Computed values

AMSET without the carriers' screening of phonons (r²SCAN's bands fitted to HSE06's, with spin-orbit coupling) run on IrBiSe [P2_13] finished: electron mobility at 600 K (AMSET) = 80 cm2/V·s, AMSET thermopower at n = 10¹⁹ cm⁻³ and T = 600 K = -426 uV/K, electron drift mobility along the second-best axis at T = 600 K from AMSET = 80 cm2/V·s, Fröhlich scattering rate for electrons in the pristine material at 600 K = 31.1 per ps, relative contribution of polar optical phonons to electron scattering in the pure crystal at 600 K = 88 %, AMSET n-type conductivity at 600 K for n = 10¹⁹ cm⁻³ = 108 S/cm
AMSET without the carriers' screening of phonons (r²SCAN's bands fitted to HSE06's, with spin-orbit coupling) run on In3BiS6 [P2_1/m] finished: electron mobility at 600 K (AMSET) = 3 cm2/V·s, AMSET-calculated power factor (PF) at 600 K, maximised over electron concentration = 2.5 μW/(cm K²), AMSET thermopower at n = 10¹⁹ cm⁻³ and T = 600 K = -419 uV/K, peak n-type ZT at 600 K with an assumed lattice thermal conductivity = 0.14, electron drift mobility along the second-best axis at T = 600 K from AMSET = 1 cm2/V·s, Fröhlich scattering rate for electrons in the pristine material at 600 K = 416.9 per ps
AMSET without the carriers' screening of phonons (r²SCAN's bands fitted to HSE06's, with spin-orbit coupling) run on beta-GaO2H [Pmn2_1] finished: electron mobility at 600 K (AMSET) = 27 cm2/V·s, AMSET-calculated power factor (PF) at 600 K, maximised over electron concentration = 1.7 μW/(cm K²), AMSET thermopower at n = 10¹⁹ cm⁻³ and T = 600 K = -207 uV/K, peak n-type ZT at 600 K with an assumed lattice thermal conductivity = 0.09, electron drift mobility along the second-best axis at T = 600 K from AMSET = 28 cm2/V·s, Fröhlich scattering rate for electrons in the pristine material at 600 K = 178.1 per ps
AMSET without the carriers' screening of phonons (r²SCAN's bands fitted to HSE06's, with spin-orbit coupling) run on pyrite-type MgSe2 [Pa-3] finished: electron mobility at 600 K (AMSET) = 13 cm2/V·s, AMSET-calculated power factor (PF) at 600 K, maximised over electron concentration = 17.3 μW/(cm K²), AMSET thermopower at n = 10¹⁹ cm⁻³ and T = 600 K = -487 uV/K, peak n-type ZT at 600 K with an assumed lattice thermal conductivity = 0.78, electron drift mobility along the second-best axis at T = 600 K from AMSET = 13 cm2/V·s, Fröhlich scattering rate for electrons in the pristine material at 600 K = 164.2 per ps